When the (Sn$_{\mathrm{In}}$ + V$_{\mathrm{O}}$) complex in IGZO (InGaZnO$_{4}$) in P2/m, monoclinic (ordered-cation model, In site coordinated by 6 O at 2.19 Å on average and O site by 3 In and 1 Zn at 2.12 Å on average, total magnetization 1 μB (q = +2) and 0 μB (q = +1)) is calculated with HSE06 (remark: one charge is never the lowest (negative U); the pair isn't bound at some charges), the transition level above valence band (+2/+1) is 1.95 eV and the transition level below conduction band (+2/+1) is 1.07 eV.
We ran RPBE//r2SCAN+rVV10 on the etch step (*O)2SiCl2 + HCl(g) + H2O(g) → (*O)SiCl3 + *OH + H2O(g) (HCl breaking the Si-O back bond, with H2O as the proton's relay; once the site has reacted with 1 HCl) on a-SiO$_{2}$ (4.1 OH/nm²) (fourfold-coordinated Si, initially 1.60/1.61 Å from its O neighbors and 2.02/2.04 Å from its Cl neighbors, 1.61 Å bond dissociates, 1.45 nm² simulation cell) (remark: r2SCAN+rVV10 missed its lab check on barriers; one patch of a glass that a learned potential made; one site of one small amorphous model; the surface is metastable, as it has a lower form) and found that its activation barrier (from the adsorbed state) is 1.19 eV, its transition-state energy (relative to the separated reactants) is 0.81 eV, its reverse barrier (from the adsorbed products) is 1.02 eV and its overall barrier (largest rise from any state to a later one, desorption included) is 1.20 eV.